Task: estimate the r2SCAN meta-GGA result for tetragonal Rh2MnSb.
Answer: Δa/a_0 in percent at a ΔV/V_0 of 1% 0.37 and linear strain along c (%) per 1% increase in volume 0.26

Task: estimate the r2SCAN meta-GGA result for Ca2MgSi2O7 (space group P-421m).
Answer: Δa/a_0 in percent at a ΔV/V_0 of 1% 0.31 and linear strain along c (%) per 1% increase in volume 0.39

Task: estimate the r2SCAN meta-GGA result for LaRh2Si2 (space group I4/mmm).
Answer: Δa/a_0 in percent at a ΔV/V_0 of 1% 0.20 and linear strain along c (%) per 1% increase in volume 0.59

Task: estimate the r2SCAN meta-GGA result for BaNi2Si2 (space group Cmcm).
Answer: Δa/a_0 in percent at a ΔV/V_0 of 1% 0.25, per cent change in b-axis length for a unit-cell volume change of 1 per cent 0.19 and linear strain along c (%) per 1% increase in volume 0.56

Task: estimate the r2SCAN+rVV10 result for ordered MgSnAs0.5P1.5 (space group C2).
Answer: Δa/a_0 in percent at a ΔV/V_0 of 1% 0.34, per cent change in b-axis length for a unit-cell volume change of 1 per cent 0.34 and linear strain along c (%) per 1% increase in volume 0.32

Q: What does r2SCAN meta-GGA give for hexagonal MnPtGa (space group P63/mmc)?
A: The Δa/a_0 in percent at a ΔV/V_0 of 1% is 0.24 and the linear strain along c (%) per 1% increase in volume is 0.51.

Task: estimate the r2SCAN meta-GGA result for BaAgSF (space group P4/nmm).
Answer: Δa/a_0 in percent at a ΔV/V_0 of 1% 0.27 and linear strain along c (%) per 1% increase in volume 0.45

Q: What does r2SCAN+rVV10 give for FeTaTe3 (space group P21/m)?
A: The Δa/a_0 in percent at a ΔV/V_0 of 1% is 0.57, the per cent change in b-axis length for a unit-cell volume change of 1 per cent is 0.19 and the linear strain along c (%) per 1% increase in volume is 0.15.

Q: What does r2SCAN meta-GGA give for GdLuO3 (space group Pnma)?
A: The Δa/a_0 in percent at a ΔV/V_0 of 1% is 0.20, the per cent change in b-axis length for a unit-cell volume change of 1 per cent is 0.52 and the linear strain along c (%) per 1% increase in volume is 0.28.

Task: estimate the r2SCAN meta-GGA result for wolframite-type ScNbO4.
Answer: Δa/a_0 in percent at a ΔV/V_0 of 1% 0.19, per cent change in b-axis length for a unit-cell volume change of 1 per cent 0.49 and linear strain along c (%) per 1% increase in volume 0.31

Q: What does r2SCAN meta-GGA give for BaAlGeH (space group P3m1)?
A: The Δa/a_0 in percent at a ΔV/V_0 of 1% is 0.24 and the linear strain along c (%) per 1% increase in volume is 0.51.

Q: What does r2SCAN meta-GGA give for Ag2Ta4O11 (space group R-3c)?
A: The Δa/a_0 in percent at a ΔV/V_0 of 1% is 0.33 and the linear strain along c (%) per 1% increase in volume is 0.33.

Task: estimate the r2SCAN+U result for Sr3Fe2O5Cl2 (space group I4/mmm).
Answer: Δa/a_0 in percent at a ΔV/V_0 of 1% 0.13 and linear strain along c (%) per 1% increase in volume 0.73

Task: estimate the r2SCAN meta-GGA result for YSnF7 (space group P21/c).
Answer: Δa/a_0 in percent at a ΔV/V_0 of 1% 0.31, per cent change in b-axis length for a unit-cell volume change of 1 per cent 0.54 and linear strain along c (%) per 1% increase in volume 0.14

Task: estimate the r2SCAN+U result for BaNi2(AsO4)2 (space group R-3).
Answer: Δa/a_0 in percent at a ΔV/V_0 of 1% 0.09 and linear strain along c (%) per 1% increase in volume 0.82

Q: What does r2SCAN meta-GGA give for hexagonal RhB?
A: The Δa/a_0 in percent at a ΔV/V_0 of 1% is 0.23 and the linear strain along c (%) per 1% increase in volume is 0.53.

Q: What does r2SCAN+rVV10 give for ZrTe5 (space group Cmcm)?
A: The Δa/a_0 in percent at a ΔV/V_0 of 1% is 0.15, the per cent change in b-axis length for a unit-cell volume change of 1 per cent is 0.64 and the linear strain along c (%) per 1% increase in volume is 0.20.

Task: estimate the r2SCAN meta-GGA result for V3AlC (space group Cmcm).
Answer: Δa/a_0 in percent at a ΔV/V_0 of 1% 0.28, per cent change in b-axis length for a unit-cell volume change of 1 per cent 0.40 and linear strain along c (%) per 1% increase in volume 0.32

Q: What does r2SCAN+rVV10 give for Ba2ZnBi2 (space group Ibam)?
A: The Δa/a_0 in percent at a ΔV/V_0 of 1% is 0.34, the per cent change in b-axis length for a unit-cell volume change of 1 per cent is 0.33 and the linear strain along c (%) per 1% increase in volume is 0.33.

Q: What does r2SCAN meta-GGA give for Ca2ZnGe2O7 (space group P-421m)?
A: The Δa/a_0 in percent at a ΔV/V_0 of 1% is 0.33 and the linear strain along c (%) per 1% increase in volume is 0.34.

Q: What does r2SCAN meta-GGA give for ZnSeO3 (space group Pnma)?
A: The Δa/a_0 in percent at a ΔV/V_0 of 1% is 0.28, the per cent change in b-axis length for a unit-cell volume change of 1 per cent is 0.37 and the linear strain along c (%) per 1% increase in volume is 0.35.

Task: estimate the r2SCAN meta-GGA result for Sr2GeN2 (space group P42/mbc).
Answer: Δa/a_0 in percent at a ΔV/V_0 of 1% 0.30 and linear strain along c (%) per 1% increase in volume 0.39

Q: What does r2SCAN meta-GGA give for Chevrel-phase Mo3S4?
A: The Δa/a_0 in percent at a ΔV/V_0 of 1% is 0.34 and the linear strain along c (%) per 1% increase in volume is 0.33.

Task: estimate the r2SCAN meta-GGA result for Ni5Si (space group Cmmm).
Answer: Δa/a_0 in percent at a ΔV/V_0 of 1% 0.34, per cent change in b-axis length for a unit-cell volume change of 1 per cent 0.31 and linear strain along c (%) per 1% increase in volume 0.36

Q: What does r2SCAN meta-GGA give for LaRh3B2 (space group P6/mmm)?
A: The Δa/a_0 in percent at a ΔV/V_0 of 1% is 0.29 and the linear strain along c (%) per 1% increase in volume is 0.43.

Task: estimate the r2SCAN meta-GGA result for Fe5SiB2 (space group I4/mcm).
Answer: Δa/a_0 in percent at a ΔV/V_0 of 1% 0.31 and linear strain along c (%) per 1% increase in volume 0.38

Task: estimate the r2SCAN+rVV10 result for Bi4GeTe7 (space group P-3m1).
Answer: Δa/a_0 in percent at a ΔV/V_0 of 1% 0.18 and linear strain along c (%) per 1% increase in volume 0.64

Task: estimate the r2SCAN meta-GGA result for LaAlGe (space group I41md).
Answer: Δa/a_0 in percent at a ΔV/V_0 of 1% 0.40 and linear strain along c (%) per 1% increase in volume 0.20

Task: estimate the r2SCAN+rVV10 result for shcherbinaite (V2O5).
Answer: Δa/a_0 in percent at a ΔV/V_0 of 1% 0.06, per cent change in b-axis length for a unit-cell volume change of 1 per cent -0.09 and linear strain along c (%) per 1% increase in volume 1.03

Q: What does r2SCAN meta-GGA give for ABW-type CsAlSiO4?
A: The Δa/a_0 in percent at a ΔV/V_0 of 1% is 0.74, the per cent change in b-axis length for a unit-cell volume change of 1 per cent is 0.13 and the linear strain along c (%) per 1% increase in volume is 0.13.

Q: What does r2SCAN+rVV10 give for Ag2ZnSiTe4 (space group I-42m)?
A: The Δa/a_0 in percent at a ΔV/V_0 of 1% is 0.37 and the linear strain along c (%) per 1% increase in volume is 0.26.

Task: estimate the r2SCAN+rVV10 result for BaAg2SnSe2S2 (space group C2).
Answer: Δa/a_0 in percent at a ΔV/V_0 of 1% 0.32, per cent change in b-axis length for a unit-cell volume change of 1 per cent 0.46 and linear strain along c (%) per 1% increase in volume 0.04